Simulation summary

1. SiMe3(NHSiMe3) adsorbed on 4H-SiC(0001), with one OH on each top Si atom, coverage 0.56 per nm², intact: rev-vdW-DF2//r2SCAN+rVV10 (remark: not checked against measurements; an idealized termination) binding energy to the surface (negative if bound) -0.50 eV
2. diamond cubic Si in Fd-3m, interstitial Cl, in its lowest form at each charge: HSE06 (+1/0) charge transition level above the VBM at -1.5% hydrostatic volume change 1.029 eV, (+1/0) charge transition level above the VBM at +1.5% hydrostatic volume change 1.071 eV, thermodynamic transition level +1/0 above the valence band edge for -2% biaxial strain on (001), in the most stable defect orientation 0.885 eV, ε(+1/0) − E_VBM for the lowest-energy orientation under [110] uniaxial stress at -1% strain 0.977 eV, ε(+1/0) − E_VBM for the lowest-energy orientation under [110] uniaxial stress at +1% strain 1.031 eV
3. neutral Ti atom interacting with a neutral Ba atom in vacuum, lowest electronic state found, relative to the separate atoms: scalar-relativistic ωB97M-V (remark: not checked against measurements) interaction energy ΔE_int at 0.3 Å 7777.8 eV, interaction energy ΔE_int at 0.35 Å 5261.1 eV, interaction energy ΔE_int at 0.4 Å 3713.6 eV, interaction energy ΔE_int at 0.45 Å 2702.3 eV, interaction energy ΔE_int at 0.5 Å 1973.8 eV, interaction energy ΔE_int at 0.6 Å 1080.0 eV
4. Co in P63/mmc, free-standing 0.86 nm diameter [10-10] nanowire, 24 atoms per repeat: RPBE on rescaled PBEsol geometries (remark: a lower magnetic state may have been missed) DOS at E_F 1.42 states/(eV atom)